Simulation summary

dissociation of adsorbed CH₃ into adsorbed CH₂ and H on Mo/N-terminated β-Mo₂N(001) by optB88-vdW//rev-vdW-DF2 (remark: the same calculation in rev-vdW-DF2 missed its lab check) => activation energy from the adsorbed reactant 0.70 eV